We ran r2SCAN meta-GGA on In<sub>5</sub>AlP<sub>5</sub>Bi in P3m1, No. 156 and found that its enthalpy of formation is -0.30 eV per atom.
We ran GGA-PBEsol on RaIrPdSe<sub>6</sub> in P-6m2, No. 187 and found that its enthalpy of formation is -0.42 eV per atom.
When Fe7Co5PdNi in P4mm is calculated with N12 (remark: doubtful: it includes the strain energy of another functional's geometry), the enthalpy of formation is 0.02 eV per atom.
We ran AM05 on KBiSe<sub>2</sub> in P4/mbm, No. 127 (remark: doubtful: it includes the strain energy of another functional's geometry) and found that its enthalpy of formation is -0.48 eV per atom.
When Ta<sub>3</sub>CoNi<sub>2</sub>Si<sub>3</sub> in P3m1, No. 156 is calculated with SevenNet-0 (machine-learned potential), the enthalpy of formation is -0.20 eV per atom.
When Ni4In in Imma is calculated with DFT-LDA (remark: doubtful: it includes the strain energy of another functional's geometry), the enthalpy of formation is -0.03 eV per atom.
We ran HSE06 hybrid DFT on Ta3Nb4 in I4/mmm and found that its enthalpy of formation is 0.00 eV per atom.
When FeVO4 (P-1) is measured, the formation enthalpy is -277.72 kcal/mol (298 K). We ran r2SCAN meta-GGA on wolframite-type iron vanadate and found that its enthalpy of formation is -2.16 eV per atom.
When Fe<sub>2</sub>Co<sub>3</sub>Pt in P-3m1, No. 164 is calculated with GGA-PBEsol, the enthalpy of formation is -0.02 eV per atom.
When Hf2ZrTi3Sn3 in Amm2 is calculated with optB88-vdW, the enthalpy of formation is -0.26 eV per atom.
When Nb<sub>2</sub>Mo<sub>5</sub> in C2/m, No. 12 is calculated with GGA-PBEsol, the enthalpy of formation is -0.09 eV per atom.
When La<sub>2</sub>Ni<sub>3</sub>MnSn<sub>4</sub> in P-4m2, No. 115 is calculated with GGA-PBEsol (remark: not the ground state), the enthalpy of formation is -0.51 eV per atom.
When Hf<sub>3</sub>BN<sub>2</sub> in Immm, No. 71 is calculated with vdW-DF-cx, the enthalpy of formation is -1.73 eV per atom.
When TaTiCoIn in P4mm, No. 99 is calculated with GGA-PBEsol, the enthalpy of formation is -0.16 eV per atom.
In experiments on Nb2C (phase not stated), the formation enthalpy is -185.8 kJ/mol (298 K). When alpha-diniobium carbide in Pnma, No. 62 is calculated with PET-OMat-S (machine-learned potential), the enthalpy of formation is -0.50 eV per atom.
We ran SevenNet-l3i5 (machine-learned potential) on Na2RuBr6 in R-3 (remark: doubtful: it includes the strain energy of another functional's geometry) and found that its enthalpy of formation is -0.91 eV per atom.
When TiMoS<sub>2</sub>Te<sub>2</sub> in P-6m2, No. 187 is calculated with r2SCAN+rVV10, the enthalpy of formation is -0.85 eV per atom.
When W<sub>3</sub>Ta<sub>2</sub>NbAl<sub>2</sub> in Pm, No. 6 is calculated with AM05 (remark: doubtful: it includes the strain energy of another functional's geometry), the enthalpy of formation is -0.11 eV per atom.
When MgHg<sub>2</sub>WN<sub>4</sub> in I-42m, No. 121 is calculated with PET-MAD-S 1.6 (machine-learned potential), the enthalpy of formation is -0.04 eV per atom.
When Y<sub>3</sub>Sc<sub>2</sub>In<sub>2</sub>N<sub>7</sub> in I4/mmm, No. 139 is calculated with TM (remark: doubtful: it includes the strain energy of another functional's geometry), the enthalpy of formation is -1.28 eV per atom.
We ran BLYP on Pt<sub>3</sub>Tl<sub>2</sub>SeS in R3m, No. 160 (remark: doubtful: it includes the strain energy of another functional's geometry) and found that its enthalpy of formation is -0.09 eV per atom.
When BaRh<sub>2</sub>P<sub>2</sub> in I4/mmm, No. 139 is calculated with GGA-PBEsol, the enthalpy of formation is -1.03 eV per atom.
We ran r2SCAN meta-GGA on TiMoIr2Co4 in Amm2 and found that its enthalpy of formation is -0.19 eV per atom.
We ran SevenNet-0 (machine-learned potential) on CdGe<sub>3</sub>Se<sub>2</sub>Te<sub>2</sub> in R3m, No. 160 and found that its enthalpy of formation is -0.22 eV per atom.